Q: What does PET-OMat-S (machine-learned potential) give for HfSnS4 (P-4m2)?
A: The atomic volume is 21.9 Å3/atom.

Task: estimate the PBEsol result for InGaZnO4 (R3m) (+1% biaxial strain in the (0001) plane).
Answer: energy difference ΔE with respect to the unstrained lattice 1.743 meV/atom and average in-plane stress (tensile positive) 2.531 GPa

Q: What does CHGNet 0.3.0+D3(BJ) (machine-learned potential) give for Cd4ZnTe5 (Imm2, #44) (biaxially strained by -4.5% in the (001) plane)?
A: The atomic volume is 32.9 Å3/atom.

Task: estimate the PBE result for LiNiSn4 (I4/mcm, #140).
Answer: maximum local spin moment 0.000 μ_B